DFT results

GeLa2Pd4Si3 in P-4m2 was studied in r2SCAN, where its Ge quadrupolar coupling constant CQ (absolute value) equals 51.7 MHz and its highest pure quadrupole resonance frequency of germanium equals 8.62 MHz.
Within r2SCAN, Ba3ZnSb2O9 in P-3m1 is found to have a Sb quadrupolar coupling constant CQ (absolute value) of 67.7 MHz and a highest pure quadrupole resonance frequency of antimony of 20.3 MHz.